First-principles data

## amorphous gallium zinc oxide with an atomic Ga:Zn ratio of 1:5, O atom (neighbours Zn at 1.87 Å (which has 4 O), Zn at 1.91 Å (4 O), Zn at 1.93 Å (4 O)), defect-free, quenched sample 2, 1 eV broadening, energy scale calibrated to ZnO's measured peak
r2SCAN with a full core hole results
remark: such values missed their lab check; a learned potential made the glass
O K-edge absorption threshold (taken at a cross-section of 0.25 Mb): 531.59 eV
absorption-weighted mean photon energy ⟨E⟩ at the O K edge from 528 to 548 eV: 538.52 eV
1st peak energy in O K-XANES (of 3 peaks): 533.3 eV
O K-edge absorption peak energy (2nd of 3 peaks): 536.4 eV
energy position of peak 3 of 3 in the O K-edge absorption spectrum: 544.8 eV

## reduced-density amorphous InGaZnO4 (ρ = 5.24 g cm⁻³), O atom (neighbours Zn at 1.85 Å (which has 3 O), Ga at 1.88 Å (4 O), Zn at 2.00 Å (4 O), Zn at 2.09 Å (4 O)), defect-free, quenched sample 5, rearranged to a lower form, 1 eV broadening, energy scale calibrated to ZnO's measured peak
r2SCAN with a full core hole results
remark: such values missed their lab check; a learned potential made the glass
O K-edge absorption threshold (taken at a cross-section of 0.25 Mb): 532.78 eV
absorption-weighted mean photon energy ⟨E⟩ at the O K edge from 528 to 548 eV: 539.02 eV
1st peak energy in O K-XANES (of 2 peaks): 536.2 eV
O K-edge absorption peak energy (2nd of 2 peaks): 547.2 eV

## amorphous indium gallium zinc oxide with an atomic ratio of In:Ga:Zn = 4:2:3, O atom (neighbours In at 2.10 Å (which has 5 O), In at 2.15 Å (5 O), In at 2.21 Å (5 O), In at 2.52 Å (6 O); 2.56 Å from the defect) at an O vacancy (charge 0; the missing O was bonded to 3 In; nearest metals In at 1.5 Å, In at 2.1 Å, In at 2.5 Å, Zn at 2.8 Å and Zn at 3.3 Å), 1 eV broadening, energy scale calibrated to ZnO's measured peak
LAK with a full core hole on r2SCAN geometries results
remark: such values missed their lab check; a learned potential made the glass
O K-edge absorption threshold (taken at a cross-section of 0.25 Mb): 530.66 eV
absorption-weighted mean photon energy ⟨E⟩ at the O K edge from 528 to 548 eV: 538.44 eV
1st peak energy in O K-XANES (of 4 peaks): 533.2 eV
O K-edge absorption peak energy (2nd of 4 peaks): 535.0 eV
energy position of peak 3 of 4 in the O K-edge absorption spectrum: 540.3 eV
oxygen K-edge absorption peak energy (4th of 4 peaks): 545.9 eV

## amorphous gallium zinc oxide with an atomic Ga:Zn ratio of 2:1, O atom (neighbours Ga at 1.85 Å (which has 4 O), Ga at 1.86 Å (4 O), Zn at 1.99 Å (4 O)), defect-free, quenched sample 8, 1 eV broadening, energy scale calibrated to ZnO's measured peak
r2SCAN with a full core hole results
remark: such values missed their lab check; a learned potential made the glass
O K-edge absorption threshold (taken at a cross-section of 0.25 Mb): 532.44 eV
absorption-weighted mean photon energy ⟨E⟩ at the O K edge from 528 to 548 eV: 538.65 eV
1st peak energy in O K-XANES (of 3 peaks): 534.1 eV
O K-edge absorption peak energy (2nd of 3 peaks): 538.4 eV
energy position of peak 3 of 3 in the O K-edge absorption spectrum: 540.3 eV